Relaxed structures from a DFT study of these cases, among others:
- a bilayer of GaSe-type In2SeTe (Se-In-In-Te from the bottom) in AbbA BaaB stacking; sites lettered from the bottom, anions in capitals
- a bilayer of GaSe-type In2SeTe (Se-In-In-Te from the bottom) in AbbA CbbC stacking; sites lettered from the bottom, anions in capitals
- a bilayer of GaSe-type In2SeTe (Se-In-In-Te from the bottom) midway between AbbA BaaB and AbbA CbbC stacking; sites lettered from the bottom, anions in capitals
- a bilayer of GaSe-type In2SeTe (Se-In-In-Te from the bottom) in AbbA AccA stacking; sites lettered from the bottom, anions in capitals
- a bilayer of GaSe-type In2SeTe (Se-In-In-Te from the bottom) sliding from AbbA BaaB to AbbA CbbC stacking; sites lettered from the bottom, anions in capitals
- a bilayer of GaSe-type In2SeTe (Se-In-In-Te from the bottom) with its upper layer shifted 1/6 of the cell's long diagonal from AbbA AccA stacking; sites lettered from the bottom, anions in capitals
- a bilayer of GaSe-type In2SeTe (Se-In-In-Te from the bottom) with its upper layer shifted 5/12 of the cell's long diagonal from AbbA AccA stacking; sites lettered from the bottom, anions in capitals
- a bilayer of GaSe-type In2SeTe (Se-In-In-Te from the bottom) with its upper layer shifted 7/12 of the cell's long diagonal from AbbA AccA stacking; sites lettered from the bottom, anions in capitals

They can include metastable forms, forms that only their symmetry keeps from distorting, and reference structures, such as a clean host or a free molecule. Many lattices were held, and may come from another functional.

A free-standing sheet (4 In, 2 Se and 2 Te atoms), relaxed in r2SCAN+rVV10:
8
Lattice="3.5976 -2.0771 0 3.5976 2.0771 0 0 0 29" pbc="T T F"
Se 0 0 7.023
In 2.398 0 8.221
In 2.398 0 11.006
Te 0 0 12.476
Se 0 0 16.526
In 4.797 0 17.725
In 4.797 0 20.509
Te 0 0 21.977

A free-standing sheet (4 In, 2 Se and 2 Te atoms), relaxed in r2SCAN+rVV10 with the layers' lateral shift held:
8
Lattice="3.5976 -2.0771 0 3.5976 2.0771 0 0 0 29" pbc="T T F"
Se 0.025 0 7.193
In 2.423 0 8.391
In 2.376 0 11.175
Te 7.168 0 12.645
Se 1.227 0 16.356
In 6.019 0 17.556
In 5.971 0 20.34
Te 1.174 0 21.807

A free-standing sheet (4 In, 2 Se and 2 Te atoms), relaxed in r2SCAN+rVV10:
8
Lattice="3.5976 -2.0771 0 3.5976 2.0771 0 0 0 29" pbc="T T F"
Se 0 0 7.403
In 2.398 0 8.601
In 2.398 0 11.386
Te 0 0 12.853
Se 2.398 0 16.147
In 0 0 17.346
In 0 0 20.13
Te 2.398 0 21.598

A free-standing sheet (4 In, 2 Se and 2 Te atoms), relaxed in r2SCAN+rVV10 with the layers' lateral shift held:
8
Lattice="3.5976 -2.0771 0 3.5976 2.0771 0 0 0 29" pbc="T T F"
Se 7.184 0 7.372
In 2.386 0 8.57
In 2.41 0 11.355
Te 0.012 0 12.823
Se 2.985 0 16.177
In 0.586 0 17.376
In 0.613 0 20.161
Te 3.011 0 21.628

A free-standing sheet (4 In, 2 Se and 2 Te atoms), relaxed in r2SCAN+rVV10 with the layers' lateral shift held:
8
Lattice="3.5976 -2.0771 0 3.5976 2.0771 0 0 0 29" pbc="T T F"
Se 7.192 0 7.351
In 2.395 0 8.548
In 2.403 0 11.333
Te 0.001 0 12.801
Se 3.594 0 16.199
In 1.192 0 17.398
In 1.205 0 20.182
Te 3.603 0 21.65

A free-standing sheet (4 In, 2 Se and 2 Te atoms), relaxed in r2SCAN+rVV10 with the layers' lateral shift held:
8
Lattice="3.5976 -2.0771 0 3.5976 2.0771 0 0 0 29" pbc="T T F"
Se 0.01 0 7.395
In 2.409 0 8.593
In 2.391 0 11.378
Te 7.183 0 12.845
Se 4.208 0 16.155
In 1.804 0 17.354
In 1.791 0 20.138
Te 4.189 0 21.605

A free-standing sheet (4 In, 2 Se and 2 Te atoms), relaxed in r2SCAN+rVV10:
8
Lattice="3.5976 -2.0771 0 3.5976 2.0771 0 0 0 29" pbc="T T F"
Se 0 0 7.447
In 2.398 0 8.644
In 2.398 0 11.429
Te 0 0 12.896
Se 4.797 0 16.104
In 2.398 0 17.303
In 2.398 0 20.087
Te 4.797 0 21.555

A free-standing sheet (4 In, 2 Se and 2 Te atoms), relaxed in r2SCAN+rVV10 with the layers' lateral shift held:
8
Lattice="3.5976 -2.0771 0 3.5976 2.0771 0 0 0 29" pbc="T T F"
Se 7.173 0 7.192
In 2.376 0 8.39
In 2.418 0 11.175
Te 0.026 0 12.644
Se 5.971 0 16.357
In 3.579 0 17.557
In 3.619 0 20.341
Te 6.018 0 21.808

A free-standing sheet (4 In, 2 Se and 2 Te atoms), relaxed in rev-vdW-DF2:
8
Lattice="3.6227 -2.0915 0 3.6227 2.0915 0 0 0 29" pbc="T T F"
Se 0 0 7.021
In 2.415 0 8.239
In 2.415 0 11.042
Te 0 0 12.529
Se 0 0 16.472
In 4.83 0 17.695
In 4.83 0 20.496
Te 0 0 21.979

A free-standing sheet (4 In, 2 Se and 2 Te atoms), relaxed in rev-vdW-DF2 with the layers' lateral shift held:
8
Lattice="3.6227 -2.0915 0 3.6227 2.0915 0 0 0 29" pbc="T T F"
Se 0.029 0 7.195
In 2.445 0 8.412
In 2.389 0 11.215
Te 7.213 0 12.702
Se 1.24 0 16.298
In 6.064 0 17.522
In 6.008 0 20.323
Te 1.179 0 21.806

A free-standing sheet (4 In, 2 Se and 2 Te atoms), relaxed in rev-vdW-DF2:
8
Lattice="3.6227 -2.0915 0 3.6227 2.0915 0 0 0 29" pbc="T T F"
Se 0 0 7.4
In 2.415 0 8.618
In 2.415 0 11.421
Te 0 0 12.906
Se 2.415 0 16.091
In 0 0 17.316
In 0 0 20.119
Te 2.415 0 21.602

A free-standing sheet (4 In, 2 Se and 2 Te atoms), relaxed in rev-vdW-DF2 with the layers' lateral shift held:
8
Lattice="3.6227 -2.0915 0 3.6227 2.0915 0 0 0 29" pbc="T T F"
Se 7.232 0 7.379
In 2.402 0 8.597
In 2.428 0 11.399
Te 0.013 0 12.884
Se 3.004 0 16.113
In 0.589 0 17.338
In 0.618 0 20.14
Te 3.033 0 21.623

A free-standing sheet (4 In, 2 Se and 2 Te atoms), relaxed in rev-vdW-DF2 with the layers' lateral shift held:
8
Lattice="3.6227 -2.0915 0 3.6227 2.0915 0 0 0 29" pbc="T T F"
Se 0 0 7.36
In 2.415 0 8.578
In 2.417 0 11.381
Te 7.243 0 12.866
Se 3.621 0 16.132
In 1.201 0 17.356
In 1.212 0 20.159
Te 3.626 0 21.642

A free-standing sheet (4 In, 2 Se and 2 Te atoms), relaxed in rev-vdW-DF2 with the layers' lateral shift held:
8
Lattice="3.6227 -2.0915 0 3.6227 2.0915 0 0 0 29" pbc="T T F"
Se 0.015 0 7.416
In 2.431 0 8.634
In 2.403 0 11.438
Te 7.226 0 12.922
Se 4.243 0 16.075
In 1.821 0 17.3
In 1.798 0 20.103
Te 4.213 0 21.586

A free-standing sheet (4 In, 2 Se and 2 Te atoms), relaxed in rev-vdW-DF2:
8
Lattice="3.6227 -2.0915 0 3.6227 2.0915 0 0 0 29" pbc="T T F"
Se 0 0 7.479
In 2.415 0 8.696
In 2.415 0 11.5
Te 0 0 12.983
Se 4.83 0 16.013
In 2.415 0 17.238
In 2.415 0 20.041
Te 4.83 0 21.524

A free-standing sheet (4 In, 2 Se and 2 Te atoms), relaxed in rev-vdW-DF2 with the layers' lateral shift held:
8
Lattice="3.6227 -2.0915 0 3.6227 2.0915 0 0 0 29" pbc="T T F"
Se 7.217 0 7.203
In 2.386 0 8.42
In 2.439 0 11.223
Te 0.033 0 12.709
Se 6.007 0 16.291
In 3.6 0 17.514
In 3.649 0 20.316
Te 6.064 0 21.798

A free-standing sheet (4 In, 2 Se and 2 Te atoms), relaxed in optB86b-vdW:
8
Lattice="3.6107 -2.0846 0 3.6107 2.0846 0 0 0 29" pbc="T T F"
Se 0 0 7.025
In 2.407 0 8.249
In 2.407 0 11.045
Te 0 0 12.538
Se 0 0 16.463
In 4.814 0 17.692
In 4.814 0 20.487
Te 0 0 21.975

A free-standing sheet (4 In, 2 Se and 2 Te atoms), relaxed in optB86b-vdW with the layers' lateral shift held:
8
Lattice="3.6107 -2.0846 0 3.6107 2.0846 0 0 0 29" pbc="T T F"
Se 0.03 0 7.195
In 2.438 0 8.418
In 2.38 0 11.215
Te 7.187 0 12.706
Se 1.238 0 16.294
In 6.046 0 17.523
In 5.987 0 20.318
Te 1.173 0 21.806

A free-standing sheet (4 In, 2 Se and 2 Te atoms), relaxed in optB86b-vdW:
8
Lattice="3.6107 -2.0846 0 3.6107 2.0846 0 0 0 29" pbc="T T F"
Se 0 0 7.398
In 2.407 0 8.622
In 2.407 0 11.419
Te 0 0 12.91
Se 2.407 0 16.088
In 0 0 17.318
In 0 0 20.116
Te 2.407 0 21.604

A free-standing sheet (4 In, 2 Se and 2 Te atoms), relaxed in optB86b-vdW with the layers' lateral shift held:
8
Lattice="3.6107 -2.0846 0 3.6107 2.0846 0 0 0 29" pbc="T T F"
Se 7.208 0 7.375
In 2.394 0 8.598
In 2.42 0 11.394
Te 0.013 0 12.884
Se 2.994 0 16.114
In 0.587 0 17.343
In 0.616 0 20.139
Te 3.024 0 21.627

A free-standing sheet (4 In, 2 Se and 2 Te atoms), relaxed in optB86b-vdW with the layers' lateral shift held:
8
Lattice="3.6107 -2.0846 0 3.6107 2.0846 0 0 0 29" pbc="T T F"
Se 0 0 7.354
In 2.407 0 8.578
In 2.41 0 11.375
Te 7.22 0 12.865
Se 3.609 0 16.133
In 1.197 0 17.363
In 1.208 0 20.159
Te 3.615 0 21.647

A free-standing sheet (4 In, 2 Se and 2 Te atoms), relaxed in optB86b-vdW with the layers' lateral shift held:
8
Lattice="3.6107 -2.0846 0 3.6107 2.0846 0 0 0 29" pbc="T T F"
Se 0.015 0 7.412
In 2.423 0 8.635
In 2.395 0 11.432
Te 7.203 0 12.922
Se 4.229 0 16.076
In 1.814 0 17.306
In 1.793 0 20.102
Te 4.2 0 21.59

A free-standing sheet (4 In, 2 Se and 2 Te atoms), relaxed in optB86b-vdW:
8
Lattice="3.6107 -2.0846 0 3.6107 2.0846 0 0 0 29" pbc="T T F"
Se 0 0 7.472
In 2.407 0 8.695
In 2.407 0 11.493
Te 0 0 12.98
Se 4.814 0 16.015
In 2.407 0 17.245
In 2.407 0 20.043
Te 4.814 0 21.531

A free-standing sheet (4 In, 2 Se and 2 Te atoms), relaxed in optB86b-vdW with the layers' lateral shift held:
8
Lattice="3.6107 -2.0846 0 3.6107 2.0846 0 0 0 29" pbc="T T F"
Se 7.192 0 7.2
In 2.377 0 8.423
In 2.433 0 11.22
Te 0.034 0 12.711
Se 5.986 0 16.289
In 3.587 0 17.518
In 3.639 0 20.313
Te 6.046 0 21.801

A free-standing sheet (4 In, 2 Se and 2 Te atoms), relaxed in LDA:
8
Lattice="3.5477 -2.0483 0 3.5477 2.0483 0 0 0 28" pbc="T T F"
Se 0 0 6.664
In 2.365 0 7.863
In 2.365 0 10.602
Te 0 0 12.069
Se 0 0 15.931
In 4.73 0 17.137
In 4.73 0 19.874
Te 0 0 21.336

A free-standing sheet (4 In, 2 Se and 2 Te atoms), relaxed in LDA with the layers' lateral shift held:
8
Lattice="3.5477 -2.0483 0 3.5477 2.0483 0 0 0 28" pbc="T T F"
Se 0.019 0 6.836
In 2.384 0 8.035
In 2.349 0 10.774
Te 7.074 0 12.241
Se 1.204 0 15.758
In 5.93 0 16.965
In 5.894 0 19.703
Te 1.163 0 21.165

A free-standing sheet (4 In, 2 Se and 2 Te atoms), relaxed in LDA:
8
Lattice="3.5477 -2.0483 0 3.5477 2.0483 0 0 0 28" pbc="T T F"
Se 0 0 7.067
In 2.365 0 8.266
In 2.365 0 11.006
Te 0 0 12.473
Se 2.365 0 15.524
In 0 0 16.733
In 0 0 19.473
Te 2.365 0 20.935

A free-standing sheet (4 In, 2 Se and 2 Te atoms), relaxed in LDA with the layers' lateral shift held:
8
Lattice="3.5477 -2.0483 0 3.5477 2.0483 0 0 0 28" pbc="T T F"
Se 7.084 0 7.04
In 2.354 0 8.239
In 2.376 0 10.979
Te 0.011 0 12.446
Se 2.944 0 15.551
In 0.578 0 16.76
In 0.604 0 19.499
Te 2.969 0 20.961

A free-standing sheet (4 In, 2 Se and 2 Te atoms), relaxed in LDA with the layers' lateral shift held:
8
Lattice="3.5477 -2.0483 0 3.5477 2.0483 0 0 0 28" pbc="T T F"
Se 7.094 0 7.024
In 2.364 0 8.223
In 2.368 0 10.963
Te -0.001 0 12.43
Se 3.545 0 15.567
In 1.176 0 16.776
In 1.187 0 19.515
Te 3.552 0 20.978

A free-standing sheet (4 In, 2 Se and 2 Te atoms), relaxed in LDA with the layers' lateral shift held:
8
Lattice="3.5477 -2.0483 0 3.5477 2.0483 0 0 0 28" pbc="T T F"
Se 0.013 0 7.089
In 2.378 0 8.287
In 2.356 0 11.028
Te 7.079 0 12.493
Se 4.153 0 15.502
In 1.78 0 16.711
In 1.764 0 19.452
Te 4.129 0 20.914

A free-standing sheet (4 In, 2 Se and 2 Te atoms), relaxed in LDA:
8
Lattice="3.5477 -2.0483 0 3.5477 2.0483 0 0 0 28" pbc="T T F"
Se 0 0 7.16
In 2.365 0 8.359
In 2.365 0 11.099
Te 0 0 12.564
Se 4.73 0 15.43
In 2.365 0 16.64
In 2.365 0 19.381
Te 4.73 0 20.843

A free-standing sheet (4 In, 2 Se and 2 Te atoms), relaxed in LDA with the layers' lateral shift held:
8
Lattice="3.5477 -2.0483 0 3.5477 2.0483 0 0 0 28" pbc="T T F"
Se 7.08 0 6.836
In 2.35 0 8.035
In 2.378 0 10.775
Te 0.019 0 12.241
Se 5.896 0 15.757
In 3.536 0 16.964
In 3.562 0 19.703
Te 5.927 0 21.165

A free-standing sheet (4 In, 2 Se and 2 Te atoms), relaxed in r2SCAN+rVV10 with the layers' lateral shift held:
8
Lattice="3.5976 -2.0771 0 3.5976 2.0771 0 0 0 29" pbc="T T F"
Se 3.595 2.049 7.29
In 2.395 -0.029 8.488
In 2.402 0.025 11.272
Te 3.6 -2.045 12.741
Se 3.594 0.488 16.259
In 1.193 0.495 17.458
In 1.204 0.547 20.242
Te 3.602 0.547 21.71
